{"formula": "diffusion of Ge along the coincidence interface between Cu(111) and Ti-terminated TiN(111)", "case": "coincidence-site match of 4:3 surface cells, θ = 30°, TiN strain -2.4%, -2.4%", "xc": "RPBE", "remark": "the same calculation in r2SCAN missed its lab check; an idealized interface", "migration energy of the substitutional germanium–copper vacancy complex along [-101] [eV]": 0.66, "migration energy of the substitutional germanium–copper vacancy complex along [1-21] [eV]": 0.66}